DFT results

When Ca3Al2Si2 (space group No. 71) is calculated with MACE-MPA-0 (machine-learned potential), the formation energy is -0.44 eV per atom.